Calculated properties

compound; space group; case; method; remark; result
cleavage of the Si–C bond in Si(OH)F2-CH3, a molecular model of low-k organosilicate glass, by aqueous HF; -; with 3 extra explicit water molecules and 1 M etchant, via an associative route other than the lowest route identified; ωB97M-V/C-PCM//B3LYP-D4; this method missed its lab check; Gibbs free energy barrier at 25 °C (largest rise from the reactants or any preceding minimum) 152.7 kJ/mol
the gas-phase reaction MoBr4 + NH3 → MoBr3(NH2) + HBr; -; -; r2SCAN-D4//PBE0-D3(BJ); not checked against measurements; reaction enthalpy at 298 K 60.8 kJ/mol
Y vacancy on Al/Y-terminated C15 Al2Y(111); -; lowest-energy termination, no surface reconstruction; RPBE; "not checked against measurements; uses lower magnetic states in which it wasn't relaxed; this ideal face wouldn't be stable in equilibrium"; effective formation energy, measured from the perfectly stoichiometric bulk crystal at 300 °C 0.18 eV
NH2NH* → NH2* + NH* on Mo(321); -; -; rev-vdW-DF2; not checked against measurements; reaction energy with each species adsorbed separately -2.74 eV
diffusion of the Ti self-interstitial along the coincidence interface of C54 TiSi2(001) with bcc Ta(110); -; matched at 6:15 surface cells, rotated by 10.7°, Ta strained by 1.6% and 0.2%, with a the shortest axis and c the longest; DFT (PBEsol); "the same calculation in r2SCAN missed its lab check; an idealized interface"; energy of the defect at the boundary minus that of the same defect in bulk TiSi2 -3.06 eV
reaction Ni(iPr-dad)2(g) + AlI3(g) → NiAl(s) + 6 C2H2(g) + 4 HCN(g) + 13/2 H2(g) + 3 HI(g); -; iPr-dad: 1,4-diisopropyl-1,4-diazabutadiene; RPBE//rev-vdW-DF2; this method missed its lab check, putting depositions too far uphill; "reaction energy from total electronic energies 21.93 eV; free energy change of the reaction at 200 °C, 1 bar of each gas 6.72 eV; free energy change of the reaction at 300 °C, 1 bar of each gas 4.11 eV; free energy change of the reaction at 400 °C, 1 bar of each gas 1.48 eV"
methylated a-SiO2 representing SiOCH, with surface densities of 2.8 nm⁻² for Si-CH3 and 1.4 nm⁻² for OH; -; reaction O-H* + Si(nPr)(OMe)3 → O-Si(nPr)(OMe)2* + MeOH (Si(nPr)(OMe)3 = trimethoxy(propyl)silane), lateral cell area: 1.45 nm²; rev-vdW-DF2//r2SCAN+rVV10; "r2SCAN+rVV10 missed its lab check on barriers; one patch of a glass that a learned potential made; the saddle covers only part of the step; the slab may have a lower form"; "ΔE‡ (from the adsorbed state) 1.17 eV; apparent barrier (transition state vs. separated reactants) 0.24 eV"
atomic O on the Al-terminated Al3Ti(110) surface; -; 1.4 O atoms/nm², most stable site; rev-vdW-DF2; -; "wavenumber ν̃ of the lowest of three localised oxygen vibrations in a static lattice 276 cm⁻¹; middle of the three vibrational frequencies of O (host atoms fixed) 422 cm⁻¹; O local vibrational mode (LVM) frequency, highest of three, host frozen 581 cm⁻¹"
polar Pca2₁ HfO2 with cation-site La and anion-site F fractions of 12.5% and 6.25% respectively; -; stress-free, single Hf28La4O60F4 special quasirandom structure, collective polarization reversal through the Pbcm intermediate with oxygen crossing the cation planes; r2SCAN+rVV10; not checked against measurements; "ferroelectric switching energy barrier 149.2 meV per formula unit; energy difference between the reversed and initial states at fixed dopant positions 21.1 meV per formula unit; Ps along c (ΔP/2) 65.3 μC cm⁻²"
gamma′-trinickel aluminide; Pm-3m, No. 221; -; RPBE//rev-vdW-DF2; -; enthalpy of formation at 298 K (harmonic approximation) -0.417 eV per atom
amorphous HfO2 film between (0001)-oriented ruthenium electrodes; -; "O atom (bonded to 4 Hf at 2.05 to 2.69 Å; 2.1 Å from the defect's centre; 3.4 Å into the amorphous HfO2 from the electrode's outer plane) at an O vacancy (2.2 Å into the amorphous HfO2 from the electrode's outer plane) in a stack"; LAK ΔSCF on r2SCAN geometries; "atoms' shifts narrowly missed their lab check; one small model of the interface; the stack has a lower, rebuilt form; includes a wider rearrangement of the stack; the oxide's binding energies are probably too high"; Fermi-level-referenced O 1s binding energy (calibrated with one measured line) 530.20 eV
interstitial B at the Σ3 (112)[1-10] symmetric tilt grain boundary in fluorite CoSi2; -; segregant areal density 0.96 nm^-2; DFT (PBEsol); not checked against measurements; segregation energy at the most favorable site relative to the corresponding bulk CoSi2 site, negative if segregating -1.51 eV
gas-phase dissociative ionization e⁻ + BH3(NCMe) → BH3 + MeCN⁺ + 2 e⁻; -; NCMe: acetonitrile; ωB97M-V//ωB97X-D3(BJ); not checked against measurements; 0 K thermochemical threshold energy 12.69 eV
gaseous Ru(tBu-dad)⁻; -; doublet, anion of: (1,4-di-tert-butyl-1,4-diazabutadiene)ruthenium; ωB97X-D3(BJ); -; "stockholder (Hirshfeld) charge on Ru -0.05 e; Hirshfeld charge on the 1,4-di-tert-butyl-1,4-diazabutadiene ligand -0.96 e; Ru Hirshfeld spin population 0.82; Hirshfeld spin population on the 1,4-di-tert-butyl-1,4-diazabutadiene ligand 0.18"
Y,Gd-codoped polar orthorhombic (Pca2_1) Hf0.5Zr0.5O2 with Y on 6.25% and Gd on 6.25% of the cation sites and compensating vacancies on 3.12% of the O sites; -; σ = 0, single SQS configuration, Hf14Zr14Y2Gd2O62; DFT (LDA); not checked against measurements; "a 5.202 Å; b 5.039 Å; c 5.082 Å"
reaction Ru(C6H6)(chd)* → Ru(cyclo[CH2CHCHCHCHCH])(C6H6)* + H* on Ru(0001) precovered with 5.0 O per nm²; -; 1.59 nm² cell, chd: 1,3-cyclohexadiene; harmonic transition-state theory on rev-vdW-DF2; "this method missed its lab check on clean surfaces' barriers; any barrier to entering the layer is left out; may be too fast, as any rise to the separated fragments isn't counted"; log10 of the probability of reaction per impinging gas molecule at 300 °C, provided the layer does not block it -1.9
Ge (germanium); -; V_{Ge}–V_{Ge} center, at the measured lattice, charge -3, spin 1/2, about C1 symmetry, nucleus: Ge with 4 Ge at 2.45 to 2.52 Å, 2.52 Å from the atom with the most spin; hybrid DFT (HSE06); "probably depends on the cell's size; sensitive to the k-mesh"; "net spin within the atom's Voronoi cell 0.053 electrons; spin-up minus spin-down s occupation in the atom's PAW sphere 0.006 electrons; p-projected spin magnetization within the atom's PAW sphere 0.022 electrons; Nd↑ − Nd↓ in the atom's PAW sphere 0.001 electrons"
aqueous equilibrium [TiO(OH)4]²⁻ + Cl⁻ + H⁺ ⇌ [TiO2Cl(OH)]²⁻ + 2 H2O; -; -; PBE0-D3(BJ)/SMD//B3LYP-D4 with 12 explicit outer waters; not checked against measurements, and ωB97M-V/SMD's mean absolute error on binding constants is 1.8 log units; logarithm of the equilibrium constant (log_10 K) at 25 °C 2.5
boron–strontium neutral-atom pair in isolation; -; head-on approach along the lowest potential curve found, at the stated c.m. energy; scalar-relativistic MP2; not checked against measurements; "distance of closest approach at 1 eV 1.958 Å; distance of closest approach at 3 eV 1.748 Å; distance of closest approach at 10 eV 1.374 Å; distance of closest approach at 30 eV 1.089 Å; distance of closest approach at 100 eV 0.817 Å; distance of closest approach at 300 eV 0.576 Å"
hydroxylated monoclinic ZrO2(-111) surface (4.5 bridging OH/nm²); -; "surface Zr atom (bonded to 7 O; 1.2 Å below the surface's top heavy atom; one of 3 alike)"; r2SCAN ΔSCF on r2SCAN+rVV10 geometries; "its lab check passed, but had no case like this; its calibration, in a metal, may not carry over; less sure for a transition metal in a compound"; Zr 3d5/2 ionization potential (IP, relative to vacuum, aligned to one experimental line) 186.55 eV
one Ne atom on free-standing graphene with a ten-atom hole (two fused rings) whose 8 rim atoms each carry one H; -; -; r2SCAN+rVV10; r2SCAN+rVV10 missed its lab check on the few such cases measured; "permeation transition-state energy relative to the gas phase 0.036 eV; energy of the physisorbed state relative to the separated adsorbate and surface -0.067 eV; permeation barrier height E(TS) − E(physisorbed) 0.103 eV"
β-Si3N4(0001) slab terminated by 6.0 NH2 and 6.0 NH per square nanometer of surface; -; "Cl atom (in Cl3Si; bonded to Si; one of 3 alike) of the adsorbed product of the step N-H* + SiCl4 → N-SiCl3* + HCl, adsorbed at an areal density of 0.67/nm²"; PBEsol ΔSCF on r2SCAN+rVV10 geometries; "its lab check passed, but had no case like this; the product may have lower forms"; Cl 2p3/2 XPS peak position on a binding-energy scale zeroed at the adsorbate-free surface's vacuum level and calibrated with one measured line 204.52 eV
amorphous InGaZnO4 (a-InGaZnO4); -; "O atom (bonded to 2 Ga and 1 Zn; 3.92 Å from the defect) at interstitial H (charge -1; as a hydroxyl; nearest metals Ga at 2.2 Å, Zn at 2.4 Å, Ga at 2.4 Å, In at 2.9 Å and Ga at 3.0 Å)"; HSE06 on r2SCAN geometries; "such values missed their lab check; a learned potential made the glass; metals trap two of the electrons, and in HSE06 such forms are almost never as stable as charge +1; includes a lasting rearrangement of the glass"; NQCC C_Q for ¹⁷O 5.64 MHz
an O vacancy with 2 N in place of 2 O beside it near the interface of amorphous HfO2 on amorphous In3GaZn2O8; -; 0.1 Å into the amorphous HfO2 from interface 1; DFT (r2SCAN); "one site in one model; the glass itself may hold the carrier; the defect moves or rebonds away from this site; includes a wider rearrangement of the stack; the same calculation in HSE06 missed its lab check"; (+3/0) charge transition level above the a-In3GaZn2O8 VBM 0.89 eV
(2×1)-reconstructed Si(001) slab with the remaining surface sites capped by H atoms; -; reaction GeH3C4H9(g) → GeH2C4H9* + H* (dissociative adsorption) at the two atoms of one dimer (bare Si and bare Si), periodic cell with a 2.36 nm² cross section; HSE06-D3(BJ)//r2SCAN+rVV10; its k-points omit Γ, so the gap may be too wide; "calculated E_gap (thin slab, incl. surface states, before reaction) 1.56 eV; slab HOMO energy vs. vacuum before reaction -5.34 eV; pre-reaction slab LUMO (vs. vacuum) -3.78 eV; calculated electronic gap of the thin slab model with its surface states in the TS structure 1.94 eV; calculated thin-slab band gap including surface states with the products adsorbed 2.41 eV"
the gas-phase dissociation Rh(thd)(CO)2 → Rh(thd)(CO) + CO; -; thd: 2,2,6,6-tetramethyl-3,5-heptanedionato; PBE0-D3(BJ)//ωB97X-D3(BJ); not checked against measurements; BDE at 0 K 2.31 eV
loss of H⁻ from ZrH2F2 on gas-phase electron attachment to leave neutral ZrHF2; -; -; r2SCAN-D4//ωB97X-D3(BJ); not checked against measurements; 0 K thermochemical threshold energy 2.38 eV
gas-phase dissociative ionization e⁻ + MeCpH → MeCp + H⁺ + 2 e⁻; -; parent molecule: 1-methylcyclopentadiene; ωB97M-V//ωB97X-D3(BJ); -; 0 K thermochemical threshold energy 16.83 eV
bare TiN(100) surface; -; "reaction [C4H9O3P]H* + Mo(NtBu)2(NMe2)2 → [C4H9O3P]Mo(NtBu)2(NMe2)* + HNMe2 (Mo(NtBu)2(NMe2)2 = bis(tert-butylimido)bis(dimethylamido)molybdenum) at a full inhibitor layer of butylphosphonic acid (bound by BuPO3H2 → PC4H10O3* + ½ H2; 5.6 per nm²), lateral cell area: 1.78 nm²"; optB88-vdW//r2SCAN+rVV10; "not checked against measurements; from a constrained structure, not a true saddle; its electronic state is in doubt"; ΔE‡ (from the adsorbed state) 9.46 eV
bare Pt(111) facet; -; reaction RuO4 → RuO3* + O* (dissociative adsorption), 1.07 nm² slab cell; r2SCAN+rVV10; -; "transition-state Bader charge of the reacting Pt atom 0.09 e; transition-state Bader charge of the reacting Ru atom 1.89 e; transition-state Bader charge of the reacting O atom -0.81 e"
amorphous In-Ga oxide (In:Ga = 3:1); -; "O atom (bonded to 4 In; 3.23 Å from the defect) at an O vacancy holding one H (charge +1; as H on metal; the missing O was bonded to 3 In and 1 Ga; nearest metals In at 2.0 Å, In at 2.2 Å, In at 2.3 Å, Ga at 2.9 Å and In at 3.7 Å)"; DFT (r2SCAN); "not checked against measurements; a learned potential made the glass; without the cell's charged background, about 0.2 eV higher per unit of positive charge; with the core hole its sign may differ"; "O 1s binding energy shift in the initial-state approximation, relative to the O mean in the pristine film -0.17 eV; defect-induced initial-state shift in the O 1s binding energy of the same atom -0.15 eV"
zirconium–tantalum neutral-atom pair in isolation; -; lowest state found, classical two-body scattering using the repulsive portion of V(R), COM collision energy; scalar-relativistic ωB97M-V; not checked against measurements; "momentum-transport cross section for collisions at 100 eV 4.81 Å²; momentum-transport cross section for collisions at 300 eV 3.20 Å²; momentum-transport cross section for collisions at 1000 eV 1.86 Å²; momentum-transport cross section for collisions at 3000 eV 1.04 Å²"